Simulation summary

Calculations on Zr4RhCu [P4/nbm, No. 125] with linear response in PBEsol yield a λ_e-ph of 0.54. Calculations on YGaI [P-3m1, No. 164] with linear response in PBEsol yield a λ_e-ph of 0.19. With linear response in r2SCAN, we obtain for Li4MgAl [Immm] a λ_e-ph of 0.39. With linear response in PBEsol, we obtain for Pb3InTe4 [Pm-3m] a λ_e-ph of 1.44. Calculations on Ra3Sr [Pm-3m, No. 221] with linear response in PBEsol yield a λ_e-ph of 0.35. Calculations on Ra4Hg [I4/m] with linear response in PBEsol yield a λ_e-ph of 0.56. Calculations on Au2TlBi [P-6m2, No. 187] with linear response in PBEsol yield a λ_e-ph of 0.56. Calculations on Mg6AuPb2 [P-62m] with linear response in PBEsol yield a λ_e-ph of 0.39. Calculations on ZrZnGa2 [P4/mmm, No. 123] with linear response in PBEsol yield a λ_e-ph of 0.22. With linear response in r2SCAN, we obtain for Li2PtH3 [Immm] a λ_e-ph of 0.35. Calculations on Li2BeGe [P63/mmc] with linear response in PBEsol yield a λ_e-ph of 0.24. With linear response in PBEsol, we obtain for LaAuSb2 [P4/nmm, No. 129] a λ_e-ph of 0.52.